Computed values

formula, symmetry, system, functional, e²qQ/h of ²⁷Al [MHz], site spin magnetisation (Voronoi-cell integration) [electrons]
α-Al₂O₃, -, "C_Al center, charge +3, spin 1, about C1 symmetry, nucleus: Al with 6 O at 1.83 to 1.99 Å, 1.88 Å from the atom with the most spin", PBEsol on HSE06 geometries, -2.18, -0.005
wurtzite AlN, P6₃mc, "As_N center, charge +1, spin 1/2, about C3v symmetry, nucleus: Al with 3 N at 1.85 to 1.86 Å and 1 As at 2.47 Å, 2.47 Å from the atom with the most spin", DD-PBE0 on HSE06 geometries, 18.8, 0.078